DFT results

## amorphous In-Ga-Zn oxide (In:Ga:Zn = 1:2:1), Ga atom (bonded to 4 O at 1.81 to 1.90 Å), defect-free, quenched sample 2
LAK on r2SCAN geometries results
remark: such values missed their lab check; a learned potential made the glass
⁷¹Ga quadrupole coupling C_Q (eQV_zz/h): 17.8 MHz

## amorphous InGaZnO4 of low density (5.24 g/cm³), Ga atom (bonded to 4 O; 3.37 Å from the defect) at an O vacancy holding one H (charge +1; as H on metal; the missing O was bonded to 2 In and 2 Zn; nearest metals In at 2.0 Å, Zn at 2.2 Å, In at 2.2 Å, Zn at 2.3 Å and Ga at 3.4 Å)
r2SCAN meta-GGA results
remark: such values missed their lab check; a learned potential made the glass
⁷¹Ga quadrupole coupling C_Q (eQV_zz/h): 23.6 MHz
η_Q: 0.06

## a-InGaO (In:Ga = 1:1), Ga atom (bonded to 4 O at 1.82 to 1.88 Å) (the lower in coupling of 2 such), no defects, quench #3
r2SCAN meta-GGA results
remark: such values missed their lab check; a learned potential made the glass
⁷¹Ga quadrupole coupling C_Q (eQV_zz/h): -9.4 MHz
η_Q: 0.74

## a-InGaO (In:Ga = 1:2), Ga atom (bonded to 5 O at 1.89 to 2.03 Å), no defects, quench #1
LAK on r2SCAN geometries results
remark: such values missed their lab check; a learned potential made the glass
⁷¹Ga quadrupole coupling C_Q (eQV_zz/h): 9.7 MHz

## a-GaZnO (Ga:Zn = 5:1), Ga atom (bonded to 4 O; 3.07 Å from the defect) at an O vacancy holding two H (charge +2; as one H on metal and a hydroxyl; the missing O was bonded to 3 Ga; nearest metals Ga at 1.8 Å, Ga at 1.9 Å, Ga at 2.2 Å, Ga at 3.4 Å and Ga at 3.7 Å)
HSE06 on r2SCAN geometries results
remark: such values missed their lab check; a learned potential made the glass
⁷¹Ga quadrupole coupling C_Q (eQV_zz/h): -24.7 MHz

## a-InGaO (In:Ga = 1:5), Ga atom (neighbours O at 1.89, 1.92, 2.01 and 2.08 Å; H at 1.53 Å; nearest metal Ga at 2.77 Å; 1.53 Å from the defect) at an O vacancy holding two H (charge 0; as two H on metals; the missing O was bonded to 3 Ga; nearest metals Ga at 2.0 Å, Ga at 2.0 Å, Ga at 2.5 Å, Ga at 3.2 Å and Ga at 3.6 Å)
HSE06 on r2SCAN geometries results
remark: such values missed their lab check; a learned potential made the glass
⁷¹Ga quadrupole coupling C_Q (eQV_zz/h): -35.1 MHz
η_Q: 0.21

## amorphous In-Ga-Zn-O (In:Ga:Zn = 1:3:2), Ga atom (bonded to 4 O and 1 H; to 4 O without the defect; 1.83 Å from the defect) at an O vacancy holding one H (charge +1; as H on metal; the missing O was bonded to 1 In, 1 Ga and 2 Zn; nearest metals Ga at 1.8 Å, Zn at 1.9 Å, In at 2.4 Å, Zn at 2.6 Å and Ga at 3.6 Å)
r2SCAN meta-GGA results
remark: such values missed their lab check; a learned potential made the glass
⁷¹Ga quadrupole coupling C_Q (eQV_zz/h): 14.7 MHz
η_Q: 0.88

## amorphous In-Ga-Zn oxide (In:Ga:Zn = 1:4:1), Ga atom (bonded to 4 O; 2.79 Å from the defect) at an O vacancy holding two H (charge +2; as one H on metal and a hydroxyl; the missing O was bonded to 1 In and 2 Ga; nearest metals Ga at 1.6 Å, Ga at 2.0 Å, In at 2.6 Å, Ga at 3.2 Å and Ga at 3.3 Å)
r2SCAN meta-GGA results
remark: such values missed their lab check; a learned potential made the glass
⁷¹Ga quadrupole coupling C_Q (eQV_zz/h): 17.6 MHz
η_Q: 0.81